Compound & Case & Functional & Remark & Ionisation energy (from the bulk band edge, polarization's positive face) [eV] & Ionisation energy (from the bulk band edge, polarization's negative face) [eV] \\
\hline
t-Hf0.5Zr0.5O2 (101) slab in vacuum (P42/nmc, 5 cation layers) & indexing basis (a, b, c) = (3.6, 3.6, 5.2) Å, interleaved Hf and Zr planes, ε_∥ = -3% (biaxial), both faces bare & r2SCAN+rVV10 & the same calculation in HSE06 missed its lab check; the k-mesh can miss a band edge & 7.42 & 7.98 \\